DFT results

When monoclinic Fe2 S4 Tl1 V1 (space group Cm) is calculated with r2SCAN+rVV10, the density is 4.21 g/cm³ and the cohesive energy is 4.38 eV/atom.